crystal	space group	system	functional	remark	E_vac − E_F [eV]	experiment
omega-phase Hf	-	(0001) face, slab thickness = 10.1 Å	LDA	-	3.5	Hf (hcp, P63/mmc): work function 3.9 eV (photoemission)
LiAlBr4	Cmmm	(100) face, slab thickness = 4.2 Å	PBEsol	-	6.0	-
GeSb2S2Te2	R3m	isolated sheet, layer count 2	rev-vdW-DF2	doubtful	5.3	-
Ga3AsBi2	Imm2	(010) surface, 19.4 Å film	PBEsol	-	4.2	-
TiTaCN	R3m	(11-20) face, slab thickness = 4.6 Å	PBE	-	3.9	-
Hf2Al3	Fdd2	(100) surface, 4.7 Å film	LDA	-	4.3	-
Ta2MoWS8	-	isolated sheet	PBEsol	-	5.9	-
B20 NiSi	P213	(001) face, slab thickness = 11.2 Å	PBEsol	-	4.8	NiSi (Pnma): work function 4.84 eV (approximate value)